{"formula": "AuIn2Sn2Sb", "sg": "#160", "xc": "r2SCAN meta-GGA", "enthalpy of formation [eV per atom]": -0.02}
{"formula": "O3-sodium cobalt oxide", "sg": "#166", "xc": "r2SCAN meta-GGA", "enthalpy of formation [eV per atom]": -1.63}
{"formula": "Ge3C", "sg": "P-4m2", "xc": "r2SCAN meta-GGA", "enthalpy of formation [eV per atom]": 0.53}
{"formula": "Pr3Mn7C2", "sg": "#164", "xc": "DFT (PBE)", "enthalpy of formation [eV per atom]": 0.09}
{"formula": "V2CrMnO6", "sg": "P21/m", "xc": "PBE+U", "enthalpy of formation [eV per atom]": -2.27}
{"formula": "Mn2BiBr", "sg": "#156", "xc": "DFT (PBE)", "remark": "doubtful", "enthalpy of formation [eV per atom]": 0.18}
{"formula": "Zr2TiSe6", "sg": "#164", "xc": "DFT (PBEsol)", "remark": "doubtful: it includes the strain energy of another functional's geometry", "enthalpy of formation [eV per atom]": -0.98}
{"formula": "WTeO6", "sg": "#123", "xc": "r2SCAN+rVV10", "remark": "doubtful: it includes the strain energy of another functional's geometry", "enthalpy of formation [eV per atom]": -1.59}
{"formula": "HfReS2Se2", "sg": "#156", "xc": "PBE+D3(BJ)", "enthalpy of formation [eV per atom]": -0.76}
{"formula": "Ge2Al2Se5", "sg": "#164", "xc": "DFT-LDA", "remark": "doubtful: it includes the strain energy of another functional's geometry", "enthalpy of formation [eV per atom]": -0.50}
{"formula": "KAlTe2", "sg": "#38", "xc": "SevenNet-0 (machine-learned potential)", "remark": "doubtful: it includes the strain energy of another functional's geometry", "enthalpy of formation [eV per atom]": -0.53}
{"formula": "Ba2MgF6", "sg": "#164", "xc": "DFT (PBE)", "enthalpy of formation [eV per atom]": -3.61}